formula, symmetry, case, functional, remark, result
(100) Mn2Hg5 surface, P4/mbm, thickness t = 4.9 Å, LDA, -, density of states N(E) averaged over approximately EF ± 0.2 eV 0.769 states/eV per atom; highest spin magnetic moment among all atomic sites 4.027 Bohr magnetons
Ti3VPd8, C2/m, -, optPBE-vdW, doubtful: it includes the strain energy of another functional's geometry, "energy of mixing ΔE_mix (reference states: VPd2 and TiPd2, both in space group Immm) 5.456 meV/atom"
(100) Sn3O4 surface, Pbam, thickness t = 18.2 Å, SCAN+rVV10, -, ionization potential 5.4 eV
Sr4Pt3P, Pmm2, "La atom occupying a Sr lattice site (LaSr) (next to 4 P and 3 Pt), 1 out of 16", GGA-PBEsol, -, substitutional energy -0.5 eV
La2Zr2O7 pyrochlore, -, "Gd atom occupying a La lattice site (GdLa), 1 out of 8", GGA-PBEsol, -, substitutional energy 0.2 eV
NbWV2S8, Imm2, "P atom occupying a S lattice site (P(S)) (site 2 of 4), 1 out of 16", HSE06+D3(BJ), -, substitutional energy 1.7 eV
enargite-type Cu3PS4, -, "Sb atom occupying a S lattice site (SbS) (site 2 of 3), 3.12% Sb-doped", GGA-PBEsol, -, calculated max. energy gap near EF 0.482 eV; calculated HOMO-LUMO gap 0.000 eV
FeCoNi3, Cmcm, -, MACE-MPA-0 (machine-learned potential), without LO-TO splitting, highest optical phonon frequency at Γ 258 cm-1
Ba3LaRuZnO8, Amm2, -, r²SCAN, doubtful, direction-averaged hole mass mh (harmonic mean) 4.211 m₀
CoPTe, P213, "(001) surface, 5.8 Å film", LDA, -, E_vac − E_CBM 4.8 eV
TiV3C2P2, P3m1, "Se atom occupying a P lattice site (Se(P)) (next to 3 Ti and 3 V), 1 out of 8", HSE, -, substitutional energy 0.6 eV
In2Ga5Sb7, P1, -, BEEF-vdW, "doubtful: the k-points may have missed a band edge, or a crossing of bands", calculated HOMO-LUMO gap 0.061 eV
Ca2BeN2, I4/mmm, -, r²SCAN, -, average volume per atom 15 Å³ per atom
D022 titanium trialuminide, -, "substitutional Bi impurity at the Al site (site 2 of 2), 1/27 substitution", rev-vdW-DF2, doubtful: it includes the strain energy of another functional's geometry, substitutional energy 1.3 eV
LaRhGe, I41md, "(100) surface, 8.7 Å film", HSE, -, workfunction 3.2 eV
TiNb5C3, R3, "neutral Ti vacancy, 36-atom cell, from the pure elements", GGA-PBEsol, -, defect formation enthalpy ΔHf 5.2 eV
BaSn2O3, C2/c, "(110) surface, 10.0 Å film", GGA-PBEsol, -, calculated min. direct gap 1.238 eV
ordered NbAs0.125P0.875, Amm2, "S atom occupying a P lattice site (SP) (site 4 of 5), 1 out of 14", HSE, -, density of states N(E) averaged over approximately EF ± 0.4 eV 0.227 states/eV per atom
(110) Hf4VN4 surface, I4/m, thickness t = 4.9 Å, r²SCAN, -, density of states N(E) averaged over approximately EF ± 0.2 eV 0.714 states/eV per atom
Sc4ZrN5, Immm, -, GGA-PBEsol, -, softest optical mode frequency at q = 0 (negative if unstable) 162.9 cm-1
(100) SrCu2SiS4 surface, I-42m, thickness t = 15.3 Å, LDA, -, ionization potential 4.9 eV
Ba5V5O14, P-3m1, "Zr atom occupying a vanadium lattice site (Zr(V)) (site 2 of 3), 1 out of 5", LDA, -, density of states N(E) averaged over approximately EF ± 0.4 eV 0.363 states/eV per atom; degree of spin polarisation around EF 52.56 %; net spin magnetization integrated over the cell 3.913 Bohr magnetons; highest spin magnetic moment among all atomic sites 1.525 Bohr magnetons
LaInAl, P-6m2, "neutral Al-on-In antisite, 36-atom cell, from the pure elements", GGA-PBEsol, doubtful: the cell's symmetry or starting geometry may have kept it from a lower structure, defect formation enthalpy ΔHf 0.1 eV
ordered WVS2.5Se1.5, P3m1, "Al atom occupying a W lattice site (Al(W)) (site 2 of 2), 1 out of 6", PBEsol+DMFT, -, maximum PM-phase persistent d-shell moment 0.600 Bohr magnetons; highest instantaneous on-site magnetic moment of the d electrons 1.868 Bohr magnetons
B2 RuAl, Pm-3m, "Zr substituting for Al, 1 in 16", LDA, -, density of states N(E) averaged over approximately EF ± 0.4 eV 0.761 states/eV per atom
Fe6Pt2PdNi, P4mm, -, r²SCAN, -, net magnetization 2.0 μ_B/atom
Ba2SrLu2O5Te, I4/mmm, -, HSE, -, "energy of mixing ΔE_mix (reference states: Sr3Lu2O5Te and Ba3Lu2O5Te, both in space group P4/mmm) -16.60 meV/atom"
TiSn2S6, P-31m, "Sb atom occupying a Sn lattice site (SbSn), 16.7% Sb-doped", r²SCAN+D3(BJ), -, density of states N(E) averaged over approximately EF ± 0.4 eV 0.165 states/eV per atom
Li2CaMgCl6, R3, "Zn substituting for Ca, 1 in 4", r²SCAN, -, calculated max. energy gap near EF 5.192 eV; calculated HOMO-LUMO gap 5.192 eV
(001) Ti6CoCu5 surface, C2/m, thickness t = 18.9 Å, LDA, doubtful: it includes the strain energy of another functional's geometry, surface energy γ 2.3 J/m2
CaAg4Al8Si, P4mm, "neutral Si-on-Ag antisite (site 4 of 4), 28-atom cell, from the pure elements", LAK, doubtful: it includes the strain energy of another functional's geometry, defect formation enthalpy ΔHf 0.0 eV
Ti4Mo, P-1, -, r²SCAN, -, density of states N(E) averaged over approximately EF ± 0.4 eV 1.291 states/eV per atom